Relaxed structures from a DFT study of Hf on Al's site next to Hf on Al's site in Al2O3 (C2/m); on the Al site with 6 O at a mean 1.93 Å and the Al site with 6 O at a mean 1.93 Å

They can include metastable forms, forms that only their symmetry keeps from distorting, and reference structures, such as a clean host or a free molecule. Many lattices were held, and may come from another functional. Learned potentials proposed many of the starting structures, and made any amorphous part.

A supercell with the defect (74 Al, 2 Hf and 114 O atoms, charge +1, net moment 1 μB), relaxed in HSE06:
190
Lattice="1.3533 11.64 -5.4554 -10.4556 5.82 -5.4297 3.1978 7.275 10.8979" pbc="T T T"
Al -8.301 17.392 -9.229
O -8.033 11.632 -7.574
O -8.013 14.544 -7.565
O -7.987 17.439 -7.517
Al -5.235 13.088 -7.069
Al -5.25 16.02 -7.066
O -4.297 11.633 -6.777
O -4.32 14.557 -6.805
Al -2.508 14.554 -6.547
Al -8.329 10.185 -6.441
Al -8.328 13.092 -6.439
Al -8.328 15.986 -6.404
O -0.603 11.533 -5.865
O -6.496 10.184 -5.813
O -6.503 13.095 -5.807
O -6.509 16.002 -5.789
O -6.506 18.918 -5.778
O -8.436 8.729 -5.11
O -2.59 10.171 -5.075
O -8.464 11.657 -5.088
O -2.675 13.096 -5.119
O -8.494 14.551 -5.06
O -2.68 16.005 -5.123
Al -6.649 5.821 -4.461
Al -6.628 8.731 -4.471
Al -0.744 10.101 -4.456
Al -6.653 11.637 -4.458
Hf -0.672 13.112 -4.418
Al -6.678 14.55 -4.44
Al -6.668 17.468 -4.428
Al -6.661 20.374 -4.422
O -4.818 8.733 -4.12
O 1.116 10.185 -4.115
O -4.833 11.62 -4.117
O -4.85 14.546 -4.119
O -4.833 17.477 -4.118
Al -3.882 7.279 -3.839
Al -3.877 10.182 -3.825
Al -3.938 13.091 -3.826
Al -3.943 16.007 -3.829
Al -9.543 8.733 -3.739
O -6.993 4.376 -3.321
O -7.009 7.288 -3.32
O -1.053 8.685 -3.312
O -7.01 10.176 -3.316
O -6.985 13.084 -3.31
O -6.973 16.007 -3.305
O -6.979 18.921 -3.295
O -6.975 21.828 -3.291
O -1.07 11.489 -3.236
O -1.286 14.552 -3.063
O -3.525 4.398 -2.15
O -3.507 7.302 -2.133
O -3.493 10.191 -2.118
O -3.512 13.086 -2.125
O -3.512 16.01 -2.128
O -3.487 18.914 -2.124
O -9.318 8.734 -2.025
Al -0.647 5.84 -1.64
Al -6.601 7.293 -1.605
Al -0.655 8.724 -1.605
Al -6.592 10.191 -1.602
Al -6.581 13.095 -1.6
Al -6.57 16.006 -1.603
Al -6.566 18.914 -1.595
Al -6.56 21.814 -1.591
Al -0.649 11.605 -1.537
Al -0.651 17.504 -1.543
Al -0.657 14.554 -1.438
O 0.256 4.372 -1.292
O -5.667 5.838 -1.331
O 0.291 7.278 -1.324
O -5.654 8.739 -1.319
O 0.297 10.161 -1.29
O -5.651 11.639 -1.316
O 0.287 13.084 -1.331
O -5.644 14.547 -1.314
O 0.286 16.026 -1.333
O -5.638 17.459 -1.308
O -5.628 20.364 -1.306
Al -3.836 5.86 -1.023
Al -3.811 8.748 -0.989
Al -3.81 11.643 -0.984
Al 2.134 13.085 -0.957
Al -3.807 14.55 -0.992
Al -3.799 17.461 -0.992
Al -3.787 20.366 -0.993
O -1.999 2.911 -0.567
O -1.961 5.929 -0.414
O -1.954 8.756 -0.362
O -7.856 10.198 -0.322
O -1.965 11.652 -0.341
O -7.859 13.108 -0.341
O -1.985 14.55 -0.293
O -1.965 17.453 -0.348
O -3.953 7.292 0.371
O -3.953 10.194 0.374
O 1.956 11.648 0.381
O -3.958 13.093 0.375
O 1.949 14.556 0.387
O -3.955 16.005 0.372
O -3.944 18.909 0.37
O -3.94 21.817 0.371
Hf -2.03 4.351 1.035
Al -2.106 7.362 0.991
Al -2.119 10.219 1.006
Al -8.013 11.638 1.024
Al -2.138 13.106 1.033
Al -2.139 16.003 1.029
Al -2.123 18.911 1
O -0.245 7.278 1.333
O -6.177 8.736 1.343
O -0.274 10.207 1.328
O -6.177 11.641 1.343
O -0.28 13.107 1.324
O -6.178 14.549 1.337
O -0.283 15.994 1.318
O -6.176 17.458 1.336
O -0.283 18.899 1.316
O -6.167 20.358 1.338
O -0.037 1.457 1.414
O -0.041 4.365 1.411
Al -5.242 7.284 1.626
Al 0.665 8.757 1.613
Al -5.241 10.188 1.625
Al 0.664 11.657 1.623
Al -5.245 13.095 1.62
Al 0.666 14.552 1.636
Al -5.243 16.002 1.61
Al 0.654 17.448 1.611
Al -5.23 18.905 1.616
Al -5.224 21.804 1.626
Al 0.793 5.892 1.654
O -2.41 8.775 2.138
O -2.433 11.655 2.149
O -2.437 17.456 2.142
O -2.43 20.365 2.124
O -2.427 5.975 2.213
O -2.446 14.554 2.165
O 1.078 8.742 3.315
O -4.826 10.179 3.327
O 1.074 11.649 3.32
O -4.844 13.094 3.326
O 1.07 14.548 3.333
O -4.866 16.002 3.321
O 1.046 17.436 3.315
O 1.027 20.343 3.293
O 1.109 5.848 3.365
Al -2.015 8.746 3.845
Al -2.011 11.641 3.847
Al -2.017 17.45 3.839
Al -2.005 14.543 3.853
O -1.072 10.193 4.132
O -6.97 11.623 4.146
O -1.072 13.091 4.131
O -1.079 16 4.136
O -1.06 7.308 4.159
O -7.002 14.538 4.178
Al 0.765 10.193 4.447
Al 0.728 18.882 4.423
Al 0.78 4.385 4.497
Al 0.771 7.302 4.474
Al -5.129 11.629 4.457
Al 0.763 13.092 4.458
Al -5.13 14.542 4.457
Al 0.757 15.992 4.462
O -3.308 8.725 5.087
O 2.593 10.189 5.064
O -3.299 11.631 5.087
O 2.597 13.092 5.079
O -3.295 14.543 5.087
O 2.602 15.984 5.089
O 0.603 5.82 5.836
O 0.607 8.733 5.815
O 0.605 11.642 5.809
O -5.263 13.075 5.808
O 0.609 14.544 5.821
Al 2.445 8.724 6.419
Al -3.47 10.182 6.449
Al 2.445 11.637 6.413
Al 2.448 14.522 6.438
O -1.628 10.184 6.773
O -1.629 13.107 6.768
Al -0.703 8.718 7.037
Al -0.698 11.647 7.037
O 2.143 10.183 7.533
O 2.134 7.279 7.573
O 2.134 13.077 7.567
Al 2.584 10.182 9.201
Al 2.556 7.246 9.263
